Simulation summary

1. C12H12Br4CuN2 in P-1: r²SCAN+rVV10 magnetic moment per atom 0.03 μ_B/atom
2. CuSbS in Pmn21: r2SCAN meta-GGA ⟨ε_2^inter⟩ (800–2500 nm) 25
3. Mg3CdS4 in P-43m: r2SCAN meta-GGA per-atom electron population of the occupied Cd(4d) states 10, occupied Cd 4d band center relative to the valence band maximum -6.95 eV, per-atom electron population of the occupied S(3p) states 5.4, occupied S 3p band center relative to the valence band maximum -1.43 eV
4. InPuO4 in Cmmm: r2SCAN meta-GGA spacing between the uppermost valence band and the next one of like spin 0.74 eV